Computed values

freestanding (111)-oriented ZrO2 thin film 5 cation layers thick, cut from the ferroelectric orthorhombic Pca2_1 phase, polar along c, each face carrying 4 × 2 F in place of 4 O per 46 Å² by r2SCAN+rVV10 (remark: not checked against measurements) -> mean bond length of oxygen with 3 cation neighbours on the positively polarised face 2.13 angstrom, average Bader charge of 3-fold coordinated O on the positive polar surface -1.30 e, mean bond length of oxygen with 4 cation neighbours on the positively polarised face 2.20 angstrom, average Bader charge of 4-fold coordinated O on the positive polar surface -1.34 e
t-Hf0.5Zr0.5O2 (101) slab in vacuum (P42/nmc, 5 cation layers), alternating Hf/Zr planes, coverage of 4 O_ads (peroxo) per 45 Å² per side, indexed to a 3.6 × 3.6 × 5.2 Å cell by r2SCAN+rVV10 (remark: not checked against measurements; it may have no barrier to the lower form; only metastable) -> mean cation–O bond length for 3-coordinate O on the higher-vacuum-level side 2.10 angstrom, mean Bader charge on O atoms coordinated to 3 cations on the higher-vacuum-level face -1.31 e, mean cation–O bond length for 4-coordinate O on the higher-vacuum-level side 2.22 angstrom, mean Bader charge on O atoms coordinated to 4 cations on the higher-vacuum-level face -1.35 e, mean bond length of peroxide O bound to 2 cations (at the face with the higher vacuum level) 2.17 Å, mean Bader charge of peroxide O bound to 2 cations (at the face with the higher vacuum level) -0.67 e
a free-standing (111) film of 3 cation layers cut from polar orthorhombic (Pca21) HfO2, polar axis c, with 4 × (O replaced by 2 F) on each face per 45 Å² cell, faces named by its polarization as cut by r2SCAN+rVV10 (remark: not checked against measurements; the film left that phase as it relaxed, and what it became depends on the search) -> avg. O bond length (O CN = 3, negative polar face) 2.06 angstrom, mean Bader charge qB of oxygen with 3 cation neighbours at the negatively polarised face -1.25 e
unsupported w-ZnO(11-20) film (P6_3mc, 10 cation layers), bare slab, in-plane cell relaxed, areas from the unrelaxed cell by r2SCAN+rVV10 (remark: not checked against measurements) -> ⟨dM–O⟩ for surface μ_3-O 1.89 angstrom, mean Bader charge qB of μ_3-O at the surface -1.21 e
a free-standing (0001) film of 6 cation layers cut from α (corundum, R-3c) Al2O3, indexed on a 4.8 × 4.8 × 13.0 Å cell, bare by r2SCAN+rVV10 (remark: not checked against measurements) -> ⟨dM–O⟩ for surface μ_3-O 1.79 angstrom, mean Bader charge qB of μ_3-O at the surface -1.65 e